DFT results

When the (010) surface plane of Al₆CsKN₄O₄ (C222) is calculated with r²SCAN+rVV10, the E_vac − E_VBM is 1.3 eV.

When CCrNb (P4/nmm) is calculated with DFT-r2SCAN, the density is 7.19 g cm⁻³, the signed distance to the hull of all other phases (positive above) is 43 meV per atom, the cohesive energy is 6.23 eV atom⁻¹ and the total DOS at the Fermi energy is 0.35 per eV per atom.

We ran DFT-r2SCAN on Fe₂Ru₃Ta₂ (I4/mmm) and found that its density is 12.56 g cm⁻³, its signed distance to the hull of all other phases (positive above) is 58 meV per atom, its cohesive energy is 6.55 eV atom⁻¹ and its total DOS at the Fermi energy is 0.71 per eV per atom.

We ran DFT-HSE06 on TiSn4O10 (P-1) and found that its calculated min. direct gap is 3.78 eV, its calculated band-gap energy (incl. SOC) is 3.79 eV, its density is 6.47 g cm⁻³ and its signed distance to the hull of all other phases (positive above) is 25 meV per atom.

We ran DFT-r2SCAN on AlCuPt₄ (P2₁/m) and found that its ΔHf is -0.5 eV atom⁻¹.

We ran DFT-r2SCAN on RbScF4 (Cmcm) and found that its shear modulus μ is 19 GPa and its Young's modulus is 49 GPa.

We ran DD-r²SCANH with spin-orbit coupling on O₂₆Sr₂₇ (Fm-3m) and found that its calculated band gap Eg is 2.0 eV.

We ran an optimally tuned hybrid (PBE-based, with a spin-orbit correction) on Mg₃SiTe (R-3m) and found that its calculated lowest direct band gap minus fundamental band gap from the optimally tuned hybrid is 0.76 eV.

When STa₄Zr₂ (P4/nmm) is calculated with DFT-r2SCAN, the ΔHf is -0.5 eV atom⁻¹.

When AlHO₄Sr₃ (I4/mcm) is calculated with DFT-r2SCAN, the shear modulus μ is 60 GPa and the Young's modulus is 149 GPa.

When double perovskite Ba₂BiO₆Y (Fm-3m) is calculated with DFT-HSE06, the calculated band gap Eg is 4.0 eV.

We ran DFT-r2SCAN on the (001) surface of La5CTe4 (I4/m) and found that its molecular NH₃ adsorption energy (DFT, r2SCAN) is -0.85 eV.

When manganese(II) orthovanadate (Mn₃V₂O₈) (P4₃32) is calculated with DFT-HSE06, the magnetization M is 0.0 μ_B/atom.

We ran DFT-r2SCAN on GeOsRu₃Si₃ (P2₁) and found that its ΔHf is -0.5 eV atom⁻¹.

When KLuO₁₂Pb₅ (C2/m) is calculated with r²SCAN+rVV10, the calculated band gap Eg is 1.0 eV.

We ran DFT-r2SCAN on GePBr (Pnma) and found that its K0 is 18 GPa.

When a neutral O vacancy in K2BiPaO6 (Pm-3m) is calculated with DFT-r2SCAN, the net magnetic moment of the vacancy supercell relative to the pristine supercell is 0.00 μ_B.

When Hf4Zr15N20 (P-3m1) is calculated with DFT-r2SCAN, the density is 8.24 g cm⁻³, the signed distance to the hull of all other phases (positive above) is 131 meV per atom, the cohesive energy is 7.11 eV atom⁻¹ and the total DOS at the Fermi energy is 0.26 per eV per atom.

When Ba₃Nb₂O₉ (P1) is calculated with DFT-r2SCAN, the ΔHf is -2.9 eV atom⁻¹.

We ran DFT-r2SCAN on As₅LaSc₄ (I4/m) and found that its magnetization M is 0.0 μ_B/atom.

We ran DFT-r2SCAN on Pd₅RhTe₄ (P1) and found that its shear modulus μ is 33 GPa and its Young's modulus is 88 GPa.

When Ge₈O₄₇TeTi₁₆ (P1) is calculated with DFT-HSE06, the ΔHf is -2.6 eV atom⁻¹.

When the (001) surface of Na3AuO2 (P42/mnm) is calculated with DFT-r2SCAN, the E_vac − E_VBM is 3.7 eV.

When As₂₃B₂₄Sb (P31m) is calculated with DFT-HSE06, the calculated band-gap energy (incl. SOC) is 1.64 eV.

We ran DFT-r2SCAN on CaF₆Sn (P4₂/m) and found that its conduction-band density of states effective mass is 0.71 m_0, its DOS effective mass md* for holes is 6.05 m_0, its minimum interband spacing to the next-higher band over near-edge electron states is 0.85 eV, its electron effective mass in the lightest direction is 0.70 m_0, its m*e along the heaviest axis is 0.78 m_0 and its energy separation between the CBM and the opposite-spin conduction band edge is 0.00 eV.

When the (10-10) surface plane of CuO₄ScZn₂ (P-3m1) is calculated with DFT-r2SCAN, the E_vac − E_VBM is 4.5 eV.

We ran r²SCAN+U on Bi₂O₆SbY (P2/c) and found that its magnetization M is 0.0 μ_B/atom.

We ran DFT-HSE06 on Ag₃F₆In (P-31c) and found that its calculated min. direct gap is 2.69 eV.

When Cs₂DyLuS₂Se₂ (Pm) is calculated with r²SCAN+rVV10, the shear modulus μ is 28 GPa and the Young's modulus is 69 GPa.

When FeAl (P4/mmm) is calculated with r²SCAN, from the Fermi surface, the mean plasma energy ħω_p is 4.73 eV.

We ran DFT-r2SCAN on Al₅In₂N₄ (P3m1) and found that its density is 4.52 g cm⁻³, its signed distance to the hull of all other phases (positive above) is 135 meV per atom, its cohesive energy is 4.86 eV atom⁻¹ and its total DOS at the Fermi energy is 0.14 per eV per atom.

We ran DFT-r2SCAN on LiZrTiTaC2S2 (R3m) and found that its average volume per atom is 14 Å3/atom.